DFT results

formula, symmetry, theory, remark, result
CrPaTiO₆, P3̄1c, r2SCAN+U shifted to the HSE06 gap, -, refractive index at long wavelengths 2.29; electronic permittivity 5.23; refractive index at 589 nm 2.37; birefringence at long wavelengths 0.203; birefringence at 589 nm 0.219; Abbe number 20
La₈IrSn₂, C2/m, DFT-r2SCAN, -, states at the Fermi level per eV per atom of its element (La 5d) 1.06; states at the Fermi level per eV per atom of its element (La 4f) 0.11; states at the Fermi level per eV per atom of its element (Ir 5d) 0.38; states at the Fermi level per eV per atom of its element (Sn 5s) 0.021; states at the Fermi level per eV per atom of its element (Sn 5p) 0.18
Ag₃ZrTe₄, P4̄3m, r2SCAN+rVV10, -, interband ε2 (3 eV) 9.0; interband ε2 (5 eV) 3.5
ZrSnSe₄, Pmn2₁, r2SCAN+rVV10, -, resistivity times mean free path along worst axis 139 ×10⁻¹⁶ Ω m²
SrTa₄S₈, P1̄, r2SCAN+rVV10, -, mean Bader basin volume (Sr) 19.6 Å³; mean Bader basin volume (Ta) 13.1 Å³; mean Bader basin volume (S) 23.7 Å³
ordered Zr₀.₅Ti₁.₅InN, P3m1, DFT-r2SCAN, "metallic, and in good metals electrons carry most of the heat", bulk over shear modulus 1.53; longitudinal sound speed 6.40 km/s; transverse sound speed 3.79 km/s; mean sound speed 4.20 km/s; Debye temperature 505 K; minimum lattice thermal conductivity 1.3 W/(m K)
ScCo6Ge4Si2, P6/mmm, DFT-r2SCAN, -, permittivity at 633 nm (ε1) 4.3; permittivity at 633 nm (ε2) 9.3
Ba3Pd, Imm2, r2SCAN+rVV10, -, "electrons per atom (filled shells, Ba 5p) 6.0; band centre from the Fermi level (filled shells, Ba 5p) -14.47 eV; electrons per atom (filled shells, Pd 4d) 9.7; band centre from the Fermi level (filled shells, Pd 4d) -2.86 eV"
Ti₂Ni₂Sb, P4/mbm, DFT-r2SCAN, -, quadrupole coupling size (Ni) 10.5 MHz; highest NQR line (Ni) 5.58 MHz; field gradient Vzz (Sb) 1.87 ×10²¹ V/m²; field gradient's asymmetry (Sb) 0.00; quadrupole coupling size (Sb) 24.6 MHz; highest NQR line (Sb) 7.39 MHz
Fr₂AgBi, Cmcm, r2SCAN+rVV10 shifted to the HSE06 gap, -, refractive index at 589 nm (along a) 3.39; refractive index at 589 nm (along b) 3.98; refractive index at 589 nm (along c) 4.26
Ruddlesden-Popper Ba₂ZrS₄, -, r2SCAN+rVV10 shifted to the HSE06 gap, -, refractive index at long wavelengths 2.52; electronic permittivity 6.37; refractive index at 589 nm 2.79; birefringence at long wavelengths 0.030; birefringence at 589 nm 0.024; onset of direct absorption at 1 per μm 1.67 eV
YSc2Se4, P2/m, DFT-r2SCAN, -, absorption of a small sphere in water (400 to 700 nm) 5.0 μm²/μm³; absorption of a small sphere in water (700 to 1350 nm) 14 μm²/μm³
La2MgAl7, P-4m2, DFT-r2SCAN, -, bulk modulus 68 GPa
FeZrCl6, C2/c, r2SCAN+U+rVV10 shifted to the HSE06 gap, -, refractive index at 589 nm (at 13° from c) 1.96; refractive index at 589 nm (at 13° from a) 2.01; refractive index at 589 nm (along b) 2.02
Au₂BiSb, R3̄m, DFT-HSE06, -, calculated band gap 0.00 eV
LaPd₄In₈, I4/mmm, DFT-r2SCAN, -, absorption of a small sphere in water (400 to 700 nm) 16 μm²/μm³; absorption of a small sphere in water (700 to 1350 nm) 4.3 μm²/μm³
CaAgF3, Cmmm, DFT-r2SCAN, -, volume 16.3 Å³/atom
MgMnGa₄Se₈, C2, r2SCAN+rVV10, -, field gradient Vzz (Mg) 0.35 ×10²¹ V/m²; field gradient's asymmetry (Mg) 0.12; quadrupole coupling size (Mg) 1.67 MHz; highest NQR line (Mg) 0.500 MHz; field gradient Vzz (Mn) 1.38 ×10²¹ V/m²; field gradient's asymmetry (Mn) 0.13
La2Ni4Al3, Cmce, DFT-r2SCAN, -, states at the Fermi level per eV per atom of its element (La 5d) 0.79; states at the Fermi level per eV per atom of its element (La 4f) 0.094; states at the Fermi level per eV per atom of its element (Ni 3d) 0.60; states at the Fermi level per eV per atom of its element (Al 3p) 0.54
InZr5S8, C2/m, DFT-r2SCAN, -, bulk modulus 56 GPa
CaRuGe₂, P2₁/m, DFT-r2SCAN, -, mean interband ε2 from 800 to 2500 nm 23
double perovskite Nd₂MgIrO₆, -, DFT-r2SCAN, -, shear modulus 67.0 GPa; Young's modulus 178 GPa; Poisson ratio 0.33; density 8.22 g/cm³; hydrostatic bulk modulus 173 GPa; universal anisotropy index 0.86
Ba₄AsSe₂I, P2/m, r2SCAN+rVV10, -, electron effective mass 0.42 m_e
PbIn₂SnCl₆, R3, r2SCAN+rVV10, -, "electrons per atom (filled shells, Pb 6s) 1.9; band centre from the valence band top (filled shells, Pb 6s) -6.77 eV; electrons per atom (filled shells, Pb 6p) 1.3; electrons per atom (filled shells, In 5s) 1.9; band centre from the valence band top (filled shells, In 5s) -1.93 eV; electrons per atom (filled shells, In 5p) 0.8"